DFT results

melt-quenched amorphous InGaZnO4 (quench rate 270 K/ps), O atom (neighbours Ga at 1.85 Å (which has 4 O), Ga at 1.95 Å (5 O), Zn at 2.10 Å (4 O), In at 2.24 Å (5 O); 2.92 Å from the defect) at an O vacancy (charge +2; the missing O was bonded to 2 In and 1 Ga; nearest metals In at 2.6 Å, In at 2.6 Å, Zn at 2.8 Å, In at 2.9 Å and Ga at 3.1 Å); HSE06 ΔSCF on r2SCAN geometries (remark: not checked against measurements; a learned potential made the glass; without the cell's charged background, about 0.2 eV higher per unit of positive charge); O 1s core-level binding energy shift relative to the O average in the defect-free film 1.47 eV